{"compound": "BaTaRhO6", "space_group": "P312", "system": "Cl substituting for O, 16.7% Cl", "method": "HLE17", "total spin moment per cell [μB]": 1, "max. atomic spin moment ms [μB]": 0.589}
{"compound": "(10-10) hexagonal In3PdRu2Sc3 surface", "space_group": "P-62m", "system": "6.6 Å thin film", "method": "optB88-vdW", "remark": "doubtful: it includes the strain energy of another functional's geometry", "E_surf [J/m^2]": 1.45}
{"compound": "orthorhombic HfO2", "space_group": "Pca2_1", "system": "Pb replacing Hf (PbHf), dopant: Pb, 6.25%", "method": "MGGAC", "computed largest energy gap near the Fermi level [eV]": 3.316, "computed HOMO-LUMO energy gap ΔEHL [eV]": 3.316, "measured": "undoped HfO2 (monoclinic, P21/c): band gap 5.7 eV"}
{"compound": "monoclinic Ni3La2Si2", "space_group": "C2/m", "method": "HSE12", "computed band gap [eV]": 0.00}
{"compound": "tetragonal Hf3Te2", "space_group": "I4/mmm", "system": "I replacing Te (ITe), substitution level 1/10", "method": "BEEF-vdW", "electronic DOS in a window of about ±0.4 eV centered on the Fermi energy [states/eV per atom]": 0.618}
{"compound": "NbCo2Al3", "space_group": "P4/mmm", "system": "Cd substituting for Al (8-fold site), 1 in 12", "method": "r²SCAN", "a [Å]": 2.863, "lattice constant c [Å]": 9.734, "average distance from the dopant site to its 8 nearest neighbors [Å]": 2.557, "relative change in volume per atom [%]": 2.176}
{"compound": "tetragonal Sc5CSe4", "space_group": "I4/m", "system": "neutral interstitial C (C_i), 30 atoms/cell", "method": "r2SCAN+rVV10", "electronic DOS in a window of about ±0.4 eV centered on the Fermi energy [states/eV per atom]": 0.398}
{"compound": "BaScAuS3", "space_group": "Cmcm", "system": "(110) surface, 11.3 Å film", "method": "HISS", "computed Eg (direct) [eV]": 2.860}
{"compound": "tetragonal Ag4BaAs2", "space_group": "P4_2/mnm", "system": "S replacing As (SAs), substitution level 1/8", "method": "GGA-PBEsol", "substitution energy E_sub [eV]": -0.65}
{"compound": "(001) triclinic KCl3 surface", "space_group": "P-1", "system": "22.8 Å thin film", "method": "PBEsol+D3(BJ)", "ionisation energy [eV]": 7.01}
{"compound": "rhombohedral Ga3In2AlPAs5", "space_group": "R3", "method": "GGA-PBEsol", "average volume per atom [Å3/atom]": 24.0}
{"compound": "trigonal Al2Ga4Ag2Mg3", "space_group": "P-3m1", "method": "r²SCAN", "electronic DOS in a window of about ±0.4 eV centered on the Fermi energy [states/eV per atom]": 0.263}